As2Se3 (C2/m), La on As's site, on the 4i site with 3 Se neighbours at a mean 2.47 Å, with the pure elements as reservoirs / r2SCAN+rVV10 with HSE06 band edges (remark: not checked against measurements) / formation energy for E_F in the middle of the band gap: -5.00 eV / equilibrium charge state for a mid-gap Fermi level: 0.00 e
full-Heusler InNi₂Sc, r2SCAN structure / PBEsol + Boltzmann transport with a constant mean free path (remark: the same calculation in r2SCAN missed its lab check) / Hall carrier density at 295 K from the absolute value of the average Hall coefficient: 6.38 ×10²² cm⁻³ / μ_Hall/ℓ (T = 295 K, MFP ℓ in nm): 1.07 cm2/V·s